DFT results

substitutionally Sn-doped MgZnO2 (Pmc21), Sn_Zn on 3.12% of the Zn sites, 6.6×10²⁰ cm⁻³, ordered alloy, neutral dopants in a periodic supercell, undoped r2SCAN lattice parameters, without SOC by TASK on r2SCAN geometries (remark: not checked against measurements) => calculated band center of the Sn s-derived in-gap state above the valence band edge 2.11 eV, calculated Sn s in-gap band minimum above the valence-band edge 2.04 eV, calculated top of the Sn s level in the gap above the valence band edge 2.13 eV, occupancy of the Sn s gap level 100 %, share on Sn of the Sn s level in the gap 28 %